| Compound | Symmetry | Case | Functional | Remark | ω$_{max}$(Γ) [cm⁻¹] |
|---|---|---|---|---|---|
| CaZr$_2$Ir$_2$ | I4/mmm | biaxially strained by -3% in the (001) plane | PBEsol | without LO-TO splitting | 257 |
| MnPtNi$_4$ | Cmmm | uniaxial [100] strain of +0.75% | SevenNet-l3i5 (machine-learned potential) | without LO-TO splitting | 242 |
| NbAuAl | P$\bar{6}$m2 | - | PBEsol | without LO-TO splitting | 344 |
| TiWPtAl5 | Pmm2 | - | PET-OMat-S (machine-learned potential) | without LO-TO splitting | 376 |
| Ba$_2$CuPdGe$_6$ | Amm2 | - | r2SCAN | without LO-TO splitting | 206 |
| MgCd2Se3 | Cmc21 | +2% biaxial strain in the (001) plane | HISS | without LO-TO splitting | 272 |
| TiMnRhSn | F$\bar{4}$3m | cell parameters taken from TiMnRhGe | r2SCAN | without LO-TO splitting | 306 |
| In$_2$AlPSb$_2$ | Cm | P = 2 GPa | PET-OMat-S (machine-learned potential) | without LO-TO splitting | 413 |
| Ga$_2$AlN$_2$As | P3m1 | - | PBEsol | without LO-TO splitting | 642 |
| Cs$_2$SeI$_4$ | I4/mmm | biaxially strained by -1.2% in the (001) plane | HSE06 | without LO-TO splitting | 139 |
| Zr3C2 | P-3m1 | - | PBEsol | without LO-TO splitting | 574 |
| MoRh$_2$Zn | P4/mmm | - | HSE12+SOC | without LO-TO splitting | 253 |
| YCuZnAl$_2$ | I4mm | - | r2SCAN | without LO-TO splitting | 316 |
| Au2GeS3 | Cc | - | PBEsol | without LO-TO splitting | 392 |
| Zr$_2$SiN | R$\bar{3}$m | - | PET-OMAD-S (machine-learned potential) | without LO-TO splitting | 524 |
| SrLaCdIn | F-43m | - | PBEsol | without LO-TO splitting | 121 |